At the HSE06 level, tetragonal FeBi2 (I4/mcm) shows a total magnetic moment per atom of 1.01 μ_B/atom.